* densified vitreous SiO₂, one CH4 molecule, at the transition state in the bottleneck of one simulation cell, within a ring of 10 Si and 10 O, centered 2.04 Å from the nearest atom of the unperturbed glass, shortest contact H···O 2.18 Å: r2SCAN+rVV10 (remark: the glass is a bond-switching model) highest harmonic normal-mode frequency of the gas species with the glass network fixed 3350 cm-1, 2nd highest guest harmonic frequency in the frozen-host approximation 3240 cm-1, 3rd highest harmonic frequency from the guest-only partial Hessian 3220 cm-1, harmonic vibrational frequency of the guest's 4th highest mode with the glass atoms frozen 3100 cm-1, harmonic vibrational frequency of the guest's 5th highest mode with the glass atoms frozen 1580 cm-1, harmonic vibrational frequency of the guest's 6th highest mode with the glass atoms frozen 1540 cm-1
* amorphous InGaZnO4, O atom (bonded to 2 In and 1 Ga; 2.47 Å from the defect) at interstitial H (charge +1; as a hydroxyl; nearest metals Ga at 2.4 Å, Ga at 2.6 Å, In at 2.7 Å, In at 2.8 Å and In at 2.8 Å): HSE06 on r2SCAN geometries (remark: such values missed their lab check; a learned potential made the glass) ¹⁷O QCC (C_Q) 5.80 MHz